Within r2SCAN, rock-salt CdS (Fm-3m) is found to have an ω_max(Γ) of the simulation cell of 258.7 cm⁻¹.
rhombohedral CaFe2HfO6 (#146) was studied in PBEsol+DMFT (remark: not the ground state), where its theoretical band-gap energy equals 3.84 eV.
Within HSE06, orthorhombic platinum silicide (#62) (+2% uniaxial strain along [001]) is found to have a theoretical band-gap energy of 0.00 eV. Measurements on unstrained PtSi (B31, Pnma) find a band gap of 0 eV (a metal, no gap).
Within r2SCAN, tetragonal AlIn4Sb5 (#119) is found to have a lattice parameter a of 4.589 Å, a c lattice constant of 32.26 Å, a density ρ of 5.352 g cm⁻³, a mean distance to the closest neighbouring atom of 2.793 Å, a smallest first-neighbour distance of indium of 2.826 Å and a d_max from In to its first coordination shell of 2.835 Å.
Within PBEsol, rhombohedral AgGeP (#160) is found to have a second-order elastic constant C13 of 28.03 GPa, a second-order elastic constant C33 of 262.2 GPa, a second-order elastic constant C44 of 7.70 GPa and a polycrystalline Poisson's ratio ν (Hill average) of 0.321.
tetragonal BrCl5GeRb2 (#107) was studied in PET-OMAD-S (machine-learned potential), where its B0 equals 13 GPa.
Pd3Sn2S2 (R-3m) was studied in WC, where its density of electronic states g(E) within roughly 0.2 eV on either side of the Fermi level equals 0.432 states/eV per atom.
monoclinic GaIn2K3O6 (#12) was studied in r2SCAN, where its electron effective mass m* equals 0.32 m₀.
Within MS-PBEl, tetragonal Br2Cl4Cs2Sn (#139) is found to have an electron effective mass m* of 0.75 m₀.
Within GFN1-xTB (tight binding), orthorhombic ruthenium sesquioxide (#71) (remark: without LO-TO splitting) is found to have an ω_max(Γ) of 439 cm⁻¹.
Within r2SCAN, LaLuS2 (R-3m) is found to have a formation energy per atom of -2.30 eV per atom.
rhombohedral Ag5W (#155) was studied in SOGGA, where its formation energy per atom equals 0.57 eV per atom.